Calculated properties

intermetallic AgAu (No. 51); LDA; density of states within about 0.2 eV of the Fermi level: 0.287 states/eV per atom; mean Fermi velocity: 10.76 10⁵ m/s
Ag$_2$CdZn$_3$Ga$_2$S$_8$ (No. 1), [010] axis strained uniaxially by +3%; HSEsol; computed smallest direct gap: 2.490 eV
zinc aluminum gallium telluride (Zn$_2$Al$_3$GaTe$_8$) (No. 5); LDA (remark: doubtful: it includes the strain energy of another functional's geometry); formation energy: -0.37 eV per atom
Ag$_4$Bi$_3$SbO$_4$S$_4$ (No. 107); HSE06; computed band gap: 1.27 eV